First-principles data

formula, space group, system, method, remark, result
β-gallia, -, "vanadium on the gallium site, Ga site with 4 O ligands, mean bond length 1.84 Å, net spin moment 0 μB when the charge is +2 and 1 μB when it is +1, metastable geometry at charge +1", HISS, "the host also self-traps holes; such barriers missed their lab check, and real ones can be far lower", classical barrier for hole capture at charge state +1 (configuration-coordinate diagram) 0.10 eV; Marcus barrier for hole capture in charge state +1 0.08 eV
4H-carborundum, -, "hydrogen-chlorine pair (Hᵢ–Cl_C), cubic-like C lattice site (k), N↑ − N↓ = 1 at charge +1 and 0 at charge 0 (moments in μB), local-minimum but not lowest-energy structure at charge 0", DD-r2SCAN, "depends on the cell's size; such barriers missed their lab check, and real ones can be far lower", classical electron capture barrier at charge +1 from the configuration coordinate diagram 0.08 eV; Marcus barrier for electron capture in charge state +1 0.01 eV
monoclinic HfO2, P21/c, "Sc on Hf's site next to interstitial Cu, net spin 0 μB at charge +2 and 1 μB at charge +1", HSE06, "the host also self-traps holes; such barriers missed their lab check, and real ones can be far lower", classical barrier for hole capture at charge state +1 (configuration-coordinate diagram) 0.01 eV; Marcus barrier for hole capture in charge state +1 0.01 eV
zinc-blende GaAs, F-43m, "Zn on Ga's site next to a vacancy of As, net spin 1 μB at charge +1 and 0 μB at charge 0, in a metastable form at charge 0", HSE06, "one charge is never the lowest (negative U); one vibration describes it poorly; such barriers missed their lab check, and real ones can be far lower", classical barrier for hole capture at charge state 0 (configuration-coordinate diagram) 0.18 eV
wurtzite gallium(III) nitride, -, "fluorine-beryllium pair (F_N–Be_Ga), spin magnetic moments of 1 and 0 μB in charge states 0 and -1, respectively", HISS, "one charge is never the lowest (negative U); such barriers missed their lab check, and real ones can be far lower", classical electron capture barrier at charge 0 from the configuration coordinate diagram 0.02 eV; Marcus barrier for electron capture in charge state 0 0.02 eV; Marcus barrier for hole capture in charge state -1 0.76 eV
alpha-aluminium oxide, R3̄c, "tungsten on the aluminum site (W_Al), spin magnetic moments of 2 and 1 μB in charge states -1 and -2, respectively", HSE06, "one charge is never the lowest (negative U); a lower state was found; such barriers missed their lab check, and real ones can be far lower", classical electron capture barrier at charge -1 from the configuration coordinate diagram 0.51 eV
rutile titania, -, "vacant oxygen site (Va_O), spin magnetic moments of 1 and 2 μB in charge states +1 and 0, respectively", DD-r2SCAN, "depends on the cell's size; from an extrapolated curve; such barriers missed their lab check, and real ones can be far lower", classical electron capture barrier at charge +1 from the configuration coordinate diagram 0.07 eV; Marcus barrier for electron capture in charge state +1 0.08 eV
wurtzite AlN, P63mc, "Mg on Al's site next to a vacancy of Al, net spin 2 μB at charge +2 and 1 μB at charge +1, in a metastable form at charge +1", HSE06, "the same atoms are lower as another defect; one charge is never the lowest (negative U); from an extrapolated curve; such barriers missed their lab check, and real ones can be far lower", classical barrier for hole capture at charge state +1 (configuration-coordinate diagram) 0.00 eV; Marcus barrier for hole capture in charge state +1 0.00 eV